DFT results

the Bethe-Salpeter equation for an X-ray absorption spectrum (on r²SCAN's bands) predicts that rhombohedral tetraaluminium tricarbide (No. 166) (remark: at one of C's 2 sites) has a BSE absorption cross-section at the first C K-edge peak of 2.17 Mb.